Calculations on W_Zr (site 2 of 2) in Hf4Zr3N8 (space group C2/m, monoclinic) (1 out of 6) with N12 (remark: doubtful: it includes the strain energy of another functional's geometry) yield a substitutional energy of 3.5 eV.
With r²SCAN+rVV10, we obtain for Nb_V (next to 1 S and 5 Se) in Mo2V2S5Se3 (space group Pm, monoclinic) (1 out of 4) a substitutional energy of -0.4 eV.
Calculations on Co substituting for Cu (next to 4 Cu, 2 Ge and 6 Zn) in Cu6Zn5Ge (space group P2/m) (1 in 12) with HSE06 (remark: doubtful: the cells may differ in a second way, such as a distortion that only some of them made, so their differences needn't come from the stated change) yield a substitutional energy of 0.7 eV.
With r²SCAN, we obtain for Te_P (site 1 of 2) in BaGe7P12 (space group R-3, rhombohedral) (1 out of 24) a substitutional energy of 1.5 eV.